formula, case, functional, remark, intrinsic-atomic-orbital (IAO) charge of Ge (ground state) [e]
pseudomorphic Si₀.₅Ge₀.₅/Si(001), Ge atom (bonded to 4 Si at 2.40 to 2.60 Å; 2.2 Å from the defect's centre; 0.9 Å into the Si0.5Ge0.5 from the interface) at a Si vacancy (charge -2; 2.1 Å into the Si0.5Ge0.5 from the interface) in a stack, HSE, one small model of the interface, -0.17